crystal, space group, method, result
Ag2CuAsSe4, I-4, r2SCAN+rVV10, electric field gradient V_zz at Cu -1.31 ×10²¹ V/m²; asymmetry parameter of the electric field gradient at Cu 0.00; modulus of the copper nuclear quadrupole coupling e²Qq/h 6.95 MHz; Cu NQR frequency ν_NQR (highest line) 3.47 MHz; electric field gradient V_zz at As 0.53 ×10²¹ V/m²; asymmetry parameter of the electric field gradient at As 0.00
La3Cu4Zn2, C2/m, r2SCAN, elastic tensor component C11 76.1 GPa; elastic tensor component C12 63.5 GPa; elastic tensor component C13 54.1 GPa; elastic tensor component C22 101 GPa; elastic tensor component C23 60.5 GPa; elastic tensor component C33 80.5 GPa
Ni4TiS4, I-42m, HSE06, calculated minimum direct band gap 1.09 eV
NdMn6Sn6, Immm, r2SCAN, neodymium 5d density of states at the Fermi energy per eV per neodymium atom 0.69; manganese 3d density of states at the Fermi energy per eV per manganese atom 0.76; tin 5s density of states at the Fermi energy per eV per tin atom 0.043; tin 5p density of states at the Fermi energy per eV per tin atom 0.26